Simulation summary

With r2SCAN+rVV10, we obtain for amorphous La59Hf29Al12 oxide (remark: a learned potential made the glass) a harmonic specific heat at 100 K of 0.154 J g⁻¹ K⁻¹, a harmonic specific heat at 150 K of 0.219 J g⁻¹ K⁻¹, a harmonic specific heat at 200 K of 0.267 J g⁻¹ K⁻¹, a harmonic specific heat at 250 K of 0.300 J g⁻¹ K⁻¹, a harmonic specific heat at 300 K of 0.324 J g⁻¹ K⁻¹ and a harmonic specific heat at 400 K of 0.353 J g⁻¹ K⁻¹. Calculations on amorphous Si₂₆B₁₆O₂₂N₃₆ with r2SCAN+rVV10 (remark: a learned potential made the glass) yield a harmonic specific heat at 500 K of 1.05 J g⁻¹ K⁻¹ and a harmonic specific heat at 600 K of 1.13 J g⁻¹ K⁻¹. Calculations on amorphous C:H (27 at.% H, mass density 2.521 g cm⁻³) with r2SCAN+rVV10 (remark: a learned potential made the glass; the glass is under strong stress) yield a harmonic specific heat at 100 K of 0.0991 J g⁻¹ K⁻¹, a harmonic specific heat at 150 K of 0.237 J g⁻¹ K⁻¹, a harmonic specific heat at 200 K of 0.404 J g⁻¹ K⁻¹, a harmonic specific heat at 250 K of 0.587 J g⁻¹ K⁻¹, a harmonic specific heat at 300 K of 0.774 J g⁻¹ K⁻¹ and a harmonic specific heat at 400 K of 1.13 J g⁻¹ K⁻¹. With r2SCAN+rVV10, we obtain for amorphous Al₂₀.₈Hf₂₀.₈O₂₉.₂N₂₉.₂ (remark: a learned potential made the glass) a harmonic specific heat at 500 K of 0.416 J g⁻¹ K⁻¹ and a harmonic specific heat at 600 K of 0.435 J g⁻¹ K⁻¹. Calculations on amorphous Se-Ge (23 at.% Ge, balance Se) with r2SCAN+rVV10 (remark: a learned potential made the glass) yield a harmonic specific heat at 500 K of 0.315 J g⁻¹ K⁻¹ and a harmonic specific heat at 600 K of 0.317 J g⁻¹ K⁻¹. With r2SCAN+rVV10, we obtain for amorphous SiN₀.₅₁₅ (mass density 2.551 g cm⁻³) (remark: a learned potential made the glass) a harmonic specific heat at 100 K of 0.226 J g⁻¹ K⁻¹, a harmonic specific heat at 150 K of 0.389 J g⁻¹ K⁻¹, a harmonic specific heat at 200 K of 0.525 J g⁻¹ K⁻¹, a harmonic specific heat at 250 K of 0.632 J g⁻¹ K⁻¹, a harmonic specific heat at 300 K of 0.715 J g⁻¹ K⁻¹ and a harmonic specific heat at 400 K of 0.830 J g⁻¹ K⁻¹. Calculations on amorphous Ni62N23Mo15 with r²SCAN (remark: a learned potential made the glass) yield a harmonic specific heat at 500 K of 0.433 J g⁻¹ K⁻¹ and a harmonic specific heat at 600 K of 0.442 J g⁻¹ K⁻¹. With r2SCAN+rVV10, we obtain for amorphous S-Sb-Ge-As (27 at.% Sb, 21 at.% Ge and 14 at.% As, balance S) (remark: a learned potential made the glass) a harmonic specific heat at 500 K of 0.343 J g⁻¹ K⁻¹ and a harmonic specific heat at 600 K of 0.346 J g⁻¹ K⁻¹.